Computed values

Crystal & Space group & System & Functional & Remark & Work function Φ [eV] \\
\hline
Ag$_{6}$Al(0001) surface & R$\bar{3}$ & 11.6 Å film & MVS & - & 4.48 \\
Sc4TiN5 & I4/mmm & (110) surface, 8.8 Å film & PBEsol & doubtful & 2.79 \\
VZnGa$_{2}$(100) surface & I$\bar{4}$m2 & 5.4 Å film & LDA & - & 4.27 \\
GeSeTe & C2/m & atomically thin sheet, 2 layers & LDA & - & 4.90 \\